Simulation summary

low-density amorphous InGaZnO$_{4}$ (5.24 g/cm³), In atom (bonded to 5 O; 2.60 Å from the defect) at interstitial H (charge -1; as a hydroxyl; nearest metals Ga at 2.5 Å, In at 2.6 Å, Zn at 2.8 Å, In at 3.0 Å and In at 3.1 Å) | HSE06 on r2SCAN geometries (remark: such values missed their lab check, which had only other elements; a learned potential made the glass; metals trap two of the electrons, and in HSE06 such forms are almost never as stable as charge +1) | quadrupole coupling C_Q of ¹¹⁵In: -388 MHz